Simulation summary

Task: estimate the r2SCAN molecular dynamics result for the recoil ejection of NH from the surface of β-Si3N4(0001) covered with OH (6.0 nm⁻²) and NH (6.0 nm⁻²) (11.47 eV center-of-mass recoil of NH along the outward normal, with its N atom 1.35 Å below the highest atom and 2 N-Si bonds to the substrate, cell area 1.50 nm², T = 0 K, one trajectory).
Answer: change in NH height from 0 to 59.51 fs 3.52 Å, change in NH height from 0 to 74.95 fs 4.01 Å and change in NH height from 0 to 91.82 fs 4.52 Å